Simulation summary

ωB97M-V/SMD//B3LYP-D4 gives the intermediate formed when H2O2 oxidizes the Cd-Se bond of the CdSe model cluster Cd(OH)(H2O)2-SeH in water (3 further explicit waters, etchant at 1 mol/L, multistep oxidation; at this point: with the bond whole and a new group other than water on the metal) a Wiberg bond index (WBI) for the Cd-Se bond to the departing group of 0.42, an IAO charge on the central Cd atom of 1.45 e and an IAO charge q(Se) of the leaving atom of -0.77 e.